First-principles data

With DFT-r2SCAN, we obtain for CrPd₆Au₂ in P4₂/mnm, tetragonal a mean atoms-in-molecules (AIM) basin volume for Cr of 10.6 Å^3, a mean atoms-in-molecules (AIM) basin volume for Pd of 15.5 Å^3 and a mean atoms-in-molecules (AIM) basin volume for Au of 17.6 Å^3.

With DFT-r2SCAN, we obtain for MgCuZn4 in Pmma a mean atoms-in-molecules (AIM) basin volume for Mg of 6.1 Å^3, a mean atoms-in-molecules (AIM) basin volume for Cu of 14.7 Å^3 and a mean atoms-in-molecules (AIM) basin volume for Zn of 16.7 Å^3.

With DFT-r2SCAN, we obtain for Hf₃NbFe₂ in P4/mmm, tetragonal a mean atoms-in-molecules (AIM) basin volume for Hf of 15.1 Å^3, a mean atoms-in-molecules (AIM) basin volume for Nb of 22.2 Å^3 and a mean atoms-in-molecules (AIM) basin volume for Fe of 17.5 Å^3.

Calculations on Cs₂CdCl₃F in Immm, orthorhombic with r2SCAN+rVV10 yield a mean atoms-in-molecules (AIM) basin volume for Cs of 36.7 Å^3, a mean atoms-in-molecules (AIM) basin volume for Cd of 15.3 Å^3, a mean atoms-in-molecules (AIM) basin volume for Cl of 32.0 Å^3 and a mean atoms-in-molecules (AIM) basin volume for F of 17.2 Å^3.

With r2SCAN+U, we obtain for Ba₂CuCr₂F₁₄ in C2/c, monoclinic a mean atoms-in-molecules (AIM) basin volume for Ba of 23.8 Å^3, a mean atoms-in-molecules (AIM) basin volume for Cu of 9.3 Å^3, a mean atoms-in-molecules (AIM) basin volume for Cr of 6.4 Å^3 and a mean atoms-in-molecules (AIM) basin volume for F of 14.1 Å^3.

Calculations on Ca₂ZrSe₄ in Pbam, orthorhombic with r2SCAN+rVV10 yield a mean atoms-in-molecules (AIM) basin volume for Ca of 14.1 Å^3, a mean atoms-in-molecules (AIM) basin volume for Zr of 13.6 Å^3 and a mean atoms-in-molecules (AIM) basin volume for Se of 34.5 Å^3.

Calculations on Pd₅Pt₅Cu₂ in C2/m, monoclinic with DFT-r2SCAN yield a mean atoms-in-molecules (AIM) basin volume for Pd of 14.3 Å^3, a mean atoms-in-molecules (AIM) basin volume for Pt of 16.5 Å^3 and a mean atoms-in-molecules (AIM) basin volume for Cu of 10.3 Å^3.

Calculations on BaCa₃Pd in Pm3̄m, cubic with DFT-r2SCAN yield a mean atoms-in-molecules (AIM) basin volume for Ba of 45.9 Å^3, a mean atoms-in-molecules (AIM) basin volume for Ca of 24.0 Å^3 and a mean atoms-in-molecules (AIM) basin volume for Pd of 77.5 Å^3.

With r2SCAN+U, we obtain for InGaVF6 in P312 a mean atoms-in-molecules (AIM) basin volume for In of 31.0 Å^3, a mean atoms-in-molecules (AIM) basin volume for Ga of 6.6 Å^3, a mean atoms-in-molecules (AIM) basin volume for V of 11.0 Å^3 and a mean atoms-in-molecules (AIM) basin volume for F of 15.6 Å^3.

With DFT-r2SCAN, we obtain for CeAl in Cmcm, orthorhombic a mean atoms-in-molecules (AIM) basin volume for Ce of 24.8 Å^3 and a mean atoms-in-molecules (AIM) basin volume for Al of 25.2 Å^3.

With r2SCAN+rVV10, we obtain for La₈GeSe₄S₃ in R3̄m, rhombohedral a mean atoms-in-molecules (AIM) basin volume for La of 23.2 Å^3, a mean atoms-in-molecules (AIM) basin volume for Ge of 34.3 Å^3, a mean atoms-in-molecules (AIM) basin volume for Se of 33.1 Å^3 and a mean atoms-in-molecules (AIM) basin volume for S of 28.7 Å^3.

Calculations on Ra(HF2)2 in Fddd with DFT-r2SCAN yield a mean atoms-in-molecules (AIM) basin volume for Ra of 28.8 Å^3, a mean atoms-in-molecules (AIM) basin volume for H of 0.9 Å^3 and a mean atoms-in-molecules (AIM) basin volume for F of 18.4 Å^3.

Calculations on Sc3Cu4Zn2 in C2/m with DFT-r2SCAN yield a mean atoms-in-molecules (AIM) basin volume for Sc of 11.9 Å^3, a mean atoms-in-molecules (AIM) basin volume for Cu of 18.4 Å^3 and a mean atoms-in-molecules (AIM) basin volume for Zn of 17.9 Å^3.

With DFT-r2SCAN, we obtain for WRu₃Ga₂ in P4/mmm, tetragonal a mean atoms-in-molecules (AIM) basin volume for W of 13.5 Å^3, a mean atoms-in-molecules (AIM) basin volume for Ru of 16.0 Å^3 and a mean atoms-in-molecules (AIM) basin volume for Ga of 11.0 Å^3.

Calculations on BaAuSnGe₂ in I4mm, tetragonal with DFT-r2SCAN yield a mean atoms-in-molecules (AIM) basin volume for Ba of 26.7 Å^3, a mean atoms-in-molecules (AIM) basin volume for Au of 26.3 Å^3, a mean atoms-in-molecules (AIM) basin volume for Sn of 26.4 Å^3 and a mean atoms-in-molecules (AIM) basin volume for Ge of 22.3 Å^3.

Calculations on Cs₃SbCl₇ in P4/mbm, tetragonal with r2SCAN+rVV10 yield a mean atoms-in-molecules (AIM) basin volume for Cs of 39.4 Å^3, a mean atoms-in-molecules (AIM) basin volume for Sb of 14.9 Å^3 and a mean atoms-in-molecules (AIM) basin volume for Cl of 34.0 Å^3.

Calculations on Ba2MgAg3Ga4 in P-4m2 with DFT-r2SCAN yield a mean atoms-in-molecules (AIM) basin volume for Ba of 27.2 Å^3, a mean atoms-in-molecules (AIM) basin volume for Mg of 8.6 Å^3, a mean atoms-in-molecules (AIM) basin volume for Ag of 25.6 Å^3 and a mean atoms-in-molecules (AIM) basin volume for Ga of 25.0 Å^3.

With r2SCAN+rVV10, we obtain for YbHAt in P4/nmm, tetragonal a mean atoms-in-molecules (AIM) basin volume for Yb of 17.1 Å^3, a mean atoms-in-molecules (AIM) basin volume for H of 9.2 Å^3 and a mean atoms-in-molecules (AIM) basin volume for At of 45.7 Å^3.

With DFT-r2SCAN, we obtain for Pd₃Au₅ in Cmmm, orthorhombic a mean atoms-in-molecules (AIM) basin volume for Pd of 15.2 Å^3 and a mean atoms-in-molecules (AIM) basin volume for Au of 17.2 Å^3.

Calculations on Rh₅CuZn₂B₂ in P4/mbm, tetragonal with DFT-r2SCAN yield a mean atoms-in-molecules (AIM) basin volume for Rh of 15.2 Å^3, a mean atoms-in-molecules (AIM) basin volume for Cu of 10.8 Å^3, a mean atoms-in-molecules (AIM) basin volume for Zn of 11.0 Å^3 and a mean atoms-in-molecules (AIM) basin volume for B of 6.3 Å^3.

Calculations on Y6P3Se2S in C2/m with DFT-r2SCAN yield a mean atoms-in-molecules (AIM) basin volume for Y of 15.4 Å^3, a mean atoms-in-molecules (AIM) basin volume for P of 30.4 Å^3, a mean atoms-in-molecules (AIM) basin volume for Se of 31.7 Å^3 and a mean atoms-in-molecules (AIM) basin volume for S of 29.3 Å^3.

Calculations on HfRhIr in P6₃/mmc, hexagonal with DFT-r2SCAN yield a mean atoms-in-molecules (AIM) basin volume for Hf of 11.6 Å^3, a mean atoms-in-molecules (AIM) basin volume for Rh of 16.8 Å^3 and a mean atoms-in-molecules (AIM) basin volume for Ir of 19.1 Å^3.

With DFT-r2SCAN, we obtain for ThAs₈O₁₈ in C2/c, monoclinic a mean atoms-in-molecules (AIM) basin volume for Th of 17.0 Å^3, a mean atoms-in-molecules (AIM) basin volume for As of 12.6 Å^3 and a mean atoms-in-molecules (AIM) basin volume for O of 15.8 Å^3.

Calculations on Ti₆InC in R3̄, rhombohedral with DFT-r2SCAN yield a mean atoms-in-molecules (AIM) basin volume for Ti of 14.8 Å^3, a mean atoms-in-molecules (AIM) basin volume for In of 27.2 Å^3 and a mean atoms-in-molecules (AIM) basin volume for C of 14.6 Å^3.

Calculations on NiPtTe₂ in R3m, rhombohedral with r2SCAN+rVV10 yield a mean atoms-in-molecules (AIM) basin volume for Ni of 12.1 Å^3, a mean atoms-in-molecules (AIM) basin volume for Pt of 20.0 Å^3 and a mean atoms-in-molecules (AIM) basin volume for Te of 26.7 Å^3.

Calculations on GaZr2Te4 in C2/m with r2SCAN+rVV10 yield a mean atoms-in-molecules (AIM) basin volume for Ga of 22.5 Å^3, a mean atoms-in-molecules (AIM) basin volume for Zr of 15.4 Å^3 and a mean atoms-in-molecules (AIM) basin volume for Te of 40.1 Å^3.

Calculations on Rb₂Cd₂PoO₆ in C2/m, monoclinic with DFT-r2SCAN yield a mean atoms-in-molecules (AIM) basin volume for Rb of 24.5 Å^3, a mean atoms-in-molecules (AIM) basin volume for Cd of 15.2 Å^3, a mean atoms-in-molecules (AIM) basin volume for Po of 12.1 Å^3 and a mean atoms-in-molecules (AIM) basin volume for O of 15.6 Å^3.

Calculations on Sr₂HfO₄ in I4₁/acd, tetragonal with DFT-r2SCAN yield a mean atoms-in-molecules (AIM) basin volume for Sr of 17.4 Å^3, a mean atoms-in-molecules (AIM) basin volume for Hf of 9.6 Å^3 and a mean atoms-in-molecules (AIM) basin volume for O of 15.4 Å^3.

Calculations on Tl₄Ca₃Cl₁₀ in I4/mmm, tetragonal with r2SCAN+rVV10 yield a mean atoms-in-molecules (AIM) basin volume for Tl of 35.0 Å^3, a mean atoms-in-molecules (AIM) basin volume for Ca of 12.2 Å^3 and a mean atoms-in-molecules (AIM) basin volume for Cl of 33.1 Å^3.

With DFT-r2SCAN, we obtain for CaScGa in Pnma, orthorhombic a mean atoms-in-molecules (AIM) basin volume for Ca of 15.9 Å^3, a mean atoms-in-molecules (AIM) basin volume for Sc of 15.2 Å^3 and a mean atoms-in-molecules (AIM) basin volume for Ga of 43.6 Å^3.

With DFT-r2SCAN, we obtain for La₅ScAg₄ in P4/mmm, tetragonal a mean atoms-in-molecules (AIM) basin volume for La of 26.4 Å^3, a mean atoms-in-molecules (AIM) basin volume for Sc of 29.5 Å^3 and a mean atoms-in-molecules (AIM) basin volume for Ag of 30.8 Å^3.

Calculations on KCuTe in P63/mmc with r2SCAN+rVV10 yield a mean atoms-in-molecules (AIM) basin volume for K of 21.3 Å^3, a mean atoms-in-molecules (AIM) basin volume for Cu of 20.7 Å^3 and a mean atoms-in-molecules (AIM) basin volume for Te of 41.8 Å^3.